- Zr1.25Sc3.75Sn3 [No. 193], chemically disordered alloy: r²SCAN formation energy -0.71 eV per atom
- TaPtS5 [No. 63]: r2SCAN+rVV10 formation energy -0.68 eV per atom
- AlZr3N2 [P63/mmc]: r²SCAN formation energy -1.44 eV per atom
- AgGaTeS [Cc]: r2SCAN+rVV10 formation energy -0.43 eV per atom
- CuIn0.25Ga0.75Se2 [I-42d], random alloy: r²SCAN formation energy -0.57 eV per atom
- A-site-ordered perovskite YCu3Mn4O12 [Im-3]: r2SCAN+U formation energy -1.86 eV per atom
- AgGaSeS [I212121]: r²SCAN formation energy -0.58 eV per atom
- W0.75Mo0.25Se2 [No. 194], chemically disordered alloy: r2SCAN+rVV10 formation energy -0.65 eV per atom
- AgCuBrCl2 [P-1]: r2SCAN+rVV10 formation energy -0.62 eV per atom
- PuTe3 [No. 63]: r2SCAN+rVV10 formation energy -0.96 eV per atom
- Ta5B6 [Cmmm]: r²SCAN formation energy -0.85 eV per atom
- SbTe [No. 164]: r2SCAN+rVV10 formation energy -0.11 eV per atom